DFT results

formula; system; method; surface energy [J/m2]
D019 Zr3Al; (30-31) face; DFT (r2SCAN); 1.83